loss of C2H4 from W(C2H4)(CO)5 to give W(CO)5 in the gas phase / ωB97M-V//ωB97X-D3(BJ) (remark: not checked against measurements) / bond dissociation energy (BDE) at 0 K 1.48 eV
the gas-phase dissociation Sc(vinyl)Cl2 → Sc(vinyl)Cl + Cl / CCSD(T)//ωB97X-D3(BJ) (remark: not checked against measurements) / bond dissociation energy (BDE) at 0 K 5.37 eV
SbS → Sb + S (gas phase) / CCSD(T)//ωB97X-D3(BJ) (remark: not checked against measurements) / bond dissociation energy (BDE) at 0 K 3.47 eV
H atom loss from gaseous SiH2Cl2 to form SiHCl2 / PBE0-D3(BJ)//ωB97X-D3(BJ) (remark: not checked against measurements) / bond dissociation energy (BDE) at 0 K 3.67 eV